Computed values

DFT-LDA run on KSe3Cl (space group R3m) finished: mean atomic volume = 28.8 A^3/atom
MACE-MPA-0 (machine-learned potential) run on Fe3 Ni1 Si8 (space group Pmmm) (remark: without LO-TO splitting) finished: highest phonon wavenumber at q = 0 (without LO–TO splitting) = 327 cm^-1